Calculated properties

r2SCAN meta-GGA gives Si(111) contacted by MoSi₂, with segregated S an interface energy of 1.44 J/m².

r2SCAN+rVV10 with HSE06 band edges predicts that P63/mmc Ta4AlC3(0001) on F-43m BP(111)B (remark: this method failed a lab check: a barrier's change between two metals on one substrate) has an electron barrier of 1.07 eV and a hole barrier of 0.88 eV.

r2SCAN+rVV10 with HSE06 band edges gives hexagonal BeO(112̄0) contacted by cubic YPt₃(100) (remark: this method failed a lab check: a barrier's change between two metals on one substrate) an electron barrier of 4.84 eV and a hole barrier of 4.76 eV.

r2SCAN+rVV10 predicts that Pd(001)/anti-rutile-structured Ti₂N(111) has a spacing of 1.92 Å.

r2SCAN+rVV10 with HSE06 band edges gives I-42d CuAlTe2(103) on I-42d AgAlSe2(103), fit 3 (remark: not checked against measurements) a valence offset (film less substrate) of 1.00 eV and a conduction offset (film less substrate) of 0.80 eV.

HSE06 with r2SCAN's spin-orbit shift gives monolayer Cu₂WS₄ stacked on monolayer GaSe a calculated lower sheet's gap of 2.983 eV and a calculated upper sheet's gap of 2.485 eV.

HSE06 + spin-orbit coupling gives an InP/ZnSe₁₋ₓTeₓ (x = 0.375) heterostructure on a (110) InP substrate a hole barrier from the first layer into the second of -0.040 eV, a calculated first layer's gap of 1.384 eV and a calculated second layer's gap of 1.740 eV.

r2SCAN+rVV10 predicts that a TiSi₂(010) [Cmcm]/hexagonal CaAgP(101̄0) stack has a shortest distance across of 2.41 Å and an interface dipole of 0.26 eV.